[r2SCAN] Cd3SiO5 (P4/nmm): highest phonon frequency = 1013 cm-1, highest longitudinal phonon frequency at gamma = 1013 cm-1, mean phonon frequency = 349 cm-1, Debye temperature of the mean phonon frequency = 670 K, widest phonon gap = 279 cm-1, zero point energy = 65.0 meV/atom
[r2SCAN] Ta5Sb4 (I4/m, no. 87): highest phonon frequency = 227 cm-1, mean phonon frequency = 140 cm-1, Debye temperature of the mean phonon frequency = 269 K, widest phonon gap = 0 cm-1, zero point energy = 26.1 meV/atom, isochoric specific heat at 298 K = 0.155 J/(g K)
[r2SCAN] inverse spinel Ga2MgO4 (P4_122, no. 91): highest phonon frequency = 748 cm-1, highest longitudinal phonon frequency at gamma = 748 cm-1, mean phonon frequency = 401 cm-1, Debye temperature of the mean phonon frequency = 769 K, widest phonon gap = 0 cm-1, zero point energy = 74.6 meV/atom
[r2SCAN] BiGaNi2Ti2 (I-42d, no. 122): highest phonon frequency = 307 cm-1, highest longitudinal phonon frequency at gamma = 307 cm-1, mean phonon frequency = 192 cm-1, Debye temperature of the mean phonon frequency = 369 K, widest phonon gap = 9 cm-1, zero point energy = 35.8 meV/atom
[r2SCAN+rVV10] La2SrSe4 (Fd-3m, no. 227): highest phonon frequency = 213 cm-1, highest longitudinal phonon frequency at gamma = 213 cm-1, mean phonon frequency = 115 cm-1, Debye temperature of the mean phonon frequency = 221 K, widest phonon gap = 0 cm-1, zero point energy = 21.4 meV/atom
[r2SCAN] RbH2Cl3 (C2/c, no. 15): highest phonon frequency = 2055 cm-1, highest longitudinal phonon frequency at gamma = 2055 cm-1, mean phonon frequency = 418 cm-1, Debye temperature of the mean phonon frequency = 802 K, widest phonon gap = 957 cm-1, zero point energy = 77.7 meV/atom
[r2SCAN] CdZn3Se4 (P-43m): highest phonon frequency = 237 cm-1, highest longitudinal phonon frequency at gamma = 237 cm-1, mean phonon frequency = 145 cm-1, Debye temperature of the mean phonon frequency = 277 K, widest phonon gap = 0 cm-1, zero point energy = 26.9 meV/atom
[r2SCAN+rVV10] Na3TlBr6 (P21/c): highest phonon frequency = 213 cm-1, highest longitudinal phonon frequency at gamma = 213 cm-1, mean phonon frequency = 101 cm-1, Debye temperature of the mean phonon frequency = 193 K, widest phonon gap = 0 cm-1, zero point energy = 18.7 meV/atom
[r2SCAN] CaGeB2O6 (R-3, no. 148): highest phonon frequency = 1413 cm-1, highest longitudinal phonon frequency at gamma = 1413 cm-1, mean phonon frequency = 554 cm-1, Debye temperature of the mean phonon frequency = 1063 K, widest phonon gap = 250 cm-1, zero point energy = 103.0 meV/atom
[r2SCAN] PtBiTeO6 (P-31c, no. 163) (remark: has imaginary modes; may be too low, without LO-TO splitting): highest phonon frequency = 608 cm-1
[r2SCAN] Am6NpO12 (R-3, no. 148) (remark: may be too low, without LO-TO splitting): highest phonon frequency = 534 cm-1
[r2SCAN+rVV10] BiN2F3 (P2_1/m, no. 11): highest phonon frequency = 2406 cm-1
[r2SCAN] ordered GaSb0.5P0.5 (I-42d, no. 122): highest phonon frequency = 368 cm-1, highest longitudinal phonon frequency at gamma = 368 cm-1, mean phonon frequency = 195 cm-1, Debye temperature of the mean phonon frequency = 374 K, widest phonon gap = 90 cm-1, zero point energy = 36.2 meV/atom
[r2SCAN] Ti3Li2O7 (P2_1/m, no. 11): highest phonon frequency = 967 cm-1, highest longitudinal phonon frequency at gamma = 967 cm-1, mean phonon frequency = 399 cm-1, Debye temperature of the mean phonon frequency = 765 K, widest phonon gap = 0 cm-1, zero point energy = 74.2 meV/atom
[r2SCAN] Sr4LiSi4N8F (P4nc, no. 104): highest phonon frequency = 1124 cm-1, mean phonon frequency = 437 cm-1, Debye temperature of the mean phonon frequency = 839 K, widest phonon gap = 241 cm-1, zero point energy = 81.3 meV/atom, isochoric specific heat at 298 K = 0.520 J/(g K)
[r2SCAN] MoDyO4F (P2_1/c, no. 14): highest phonon frequency = 996 cm-1, highest longitudinal phonon frequency at gamma = 996 cm-1, mean phonon frequency = 359 cm-1, Debye temperature of the mean phonon frequency = 689 K, widest phonon gap = 240 cm-1, zero point energy = 66.8 meV/atom